DFT results

Within DFT-r2SCAN, the neutral point defect Vac_Si (site 3 of 12) in SnGe3Si12 (Cm) (48 atoms/cell) (remark: doubtful: the moment doesn't fit the electron count, so bands are partly filled on this k-mesh) is found to have a net spin magnetisation per cell of 1.107 μ_B and a maximum atom-resolved spin moment of 0.200 μ_B. Within rev-vdW-DF2, HfTiTeS2Se (P1) is found to have a crystal density of 5.796 g/cm³, a mean NN distance of 2.524 Å, a lattice parameter a of 7.188 Å, a b-axis lattice constant of 7.189 Å, a c of 7.292 Å and a mean separation ⟨d⟩ between sulfur and its 3 closest neighbors of 2.485 Å. Within DFT-r2SCAN, the point defect Zn_Fe in Nb2Fe3Co (P63/mmc) (on 1 of 18 sublattice sites) is found to have a lattice parameter a of 4.888 Å, a c of 7.890 Å, a ⟨d⟩ from the doped site to its 6 NNs of 2.479 Å and a ΔV/V (per-atom volumes) of 0.191 %. Cu2O (Pn-3m) was studied in MACE-MPA-0 (machine-learned potential), where its formation energy equals -0.49 eV atom⁻¹. In experiments on it, the formation enthalpy is -168.6 kJ/mol (cuprite, 298 K). Cs2NaMnH6 (P-3m1) was studied in DFT-PBEsol, where its bulk elastic modulus equals 12 GPa. The (100) surface of SrZnGa2Sn (Imm2) (8.9 Å film) was studied in DFT-HSE06, where its work function φ equals 3.91 eV. Within DFT-r2SCAN, the (101) facet of WRh (P4/mmm) (slab thickness = 11.2 Å) is found to have a density of states within about 0.2 eV of the Fermi energy of 0.739 states/eV per atom. Within DFT-HSE06, the point defect Au_Ru in La5Ru2 (P-1) (on 1 of 8 sublattice sites) is found to have an energy of substitution of -0.73 eV. The (100) facet of LaCuGa3 (I4mm) (slab thickness = 4.2 Å) was studied in DFT (LDA), where its γ_surf equals 1.30 J m-2. The point defect Si_In in InGaF6 (R-3) (on 1 of 4 sublattice sites) was studied in DFT-PBEsol (remark: doubtful), where its net spin magnetisation per cell equals 0.346 μ_B and its maximum atom-resolved spin moment equals 0.017 μ_B. The (100) surface of LaOsGe3 (I4mm) (13.2 Å film) was studied in DFT-HSE06, where its work function φ equals 4.17 eV. Within WC, YZnFeO6 (P312) (remark: doubtful) is found to have a density of states within about 0.4 eV of the Fermi energy of 0.695 states/eV per atom and a spin polarisation in the vicinity of the Fermi level of 31.05 %.